DFT results

Ge, complex formed by a substitutional Al dopant and a substitutional Bi dopant, at the measured lattice, charge 0, atom: Ge with 1 Al at 2.42 Å and 3 Ge at 2.44 Å, 2.4 Å from the defect by DFT-r2SCAN → Bader charge of Ge (ground state) -0.51 e, change in the Bader charge of Ge (from the perfect crystal) -0.51 e